SnSi3Ge4 [Pmm2], C substituting for Ge (next to 2 Si and 2 Sn), 1 in 16 | PBE0@PBE | calculated width of the largest electronic gap close to E_F 1.287 eV | calculated energy separation between the highest filled and lowest empty states 1.287 eV
rock-salt rubidium chloride [Fm-3m], V_{Cl}⁰, 32 atoms per supercell | DFT-HSE06 | calculated width of the largest electronic gap close to E_F 4.910 eV | calculated energy separation between the highest filled and lowest empty states 0.541 eV | largest atomic spin magnetic moment 0.011 Bohr magnetons; vs observed: undoped RbCl (rocksalt, Fm-3m): band gap 8.2 eV (80 K, direct, Γ15(3/2)-Γ1 interband threshold, optical absorption)
ZnS (zinc sulphide) [Cm] | DFT-PBEsol | calculated width of the largest electronic gap close to E_F 2.125 eV | calculated energy separation between the highest filled and lowest empty states 2.125 eV; vs observed: ZnS (sphalerite, F-43m): band gap 3.6 eV (at Γ)
cubic manganese hexafluorozirconate, V_{Mn}⁰, 32 atoms per supercell | DFT-r2SCAN | calculated width of the largest electronic gap close to E_F 2.700 eV | calculated energy separation between the highest filled and lowest empty states 0.000 eV
2H-gallium(II) sulfide, Pb_{Ga}, +1% biaxial strain in the (0001) plane, 1/16 doping | AM05 (remark: doubtful) | calculated width of the largest electronic gap close to E_F 0.432 eV; vs observed: undoped GaS (P63/mmc): band gap 2.5 eV
ordered Hf0.5Zr0.25Ti0.25O2 [Pm] | PBE+U | calculated width of the largest electronic gap close to E_F 3.598 eV | calculated energy separation between the highest filled and lowest empty states 3.598 eV
ordered In0.8Al0.2P0.8As0.2 [Cm] | DFT-HSE06 | calculated width of the largest electronic gap close to E_F 1.389 eV | calculated energy separation between the highest filled and lowest empty states 1.389 eV
cubic strontium fluoride, Ca_{Sr}, 1 of 8 replaced | HSE06@PBE | calculated width of the largest electronic gap close to E_F 9.095 eV | calculated energy separation between the highest filled and lowest empty states 9.095 eV